crystal, symmetry, theory, result
Bi1 Sb1 Ti4, I4mm, DFT-r2SCAN, 450 nm reflectance 40 %; 550 nm reflectance 43 %; 633 nm reflectance 48 %; 650 nm reflectance 48 %
Ti8C3Sb2N3, P-3m1, DFT-r2SCAN, "ω_p 3.80 eV; v_F,rms 3.52 ×10⁵ m/s; λ × ρ_0 14.2 ×10⁻¹⁶ Ω m²; smallest intraband plasma frequency 2.62 eV; maximum plasma energy ħω_p 4.28 eV; ρ_0λ along the best axis 11.6 ×10⁻¹⁶ Ω m²"
Al1 La12 Si5, Immm, DFT-r2SCAN, spectral width of the hyperbolic regime 0.00 eV; mean imaginary dielectric constant ε₂ due to interband transitions at wavelengths of 800 to 2500 nm 40
Ba1 Ca1 Zn2, P4/mmm, DFT-r2SCAN, magnitude of C_Q(Ca) 2.12 MHz; position of the highest-frequency peak in the calcium NQR spectrum 0.455 MHz; V_zz(Zn) -1.52 ×10²¹ V/m²; Zn quadrupolar asymmetry parameter η_Q 0.01; magnitude of C_Q(Zn) 4.48 MHz; position of the highest-frequency peak in the zinc NQR spectrum 1.34 MHz